DFT results

* Zr3B4S [R-3m, #166]: GGA-PBE shear modulus 154.7 GPa, Young's modulus 369 GPa
* post-perovskite manganic oxide: r2SCAN+rVV10 density 5.66 g/cm³, energy above competing phases 74 meV/atom, cohesive energy 5.14 eV/atom; vs experiment: Mn2O3 (Ia-3): cohesive energy = 2267.9 kJ/mol, or 4.701 eV per atom (298.15 K, atomisation enthalpy at 298 K); Mn2O3 (cubic, Ia-3): density = 4.81 g/cm³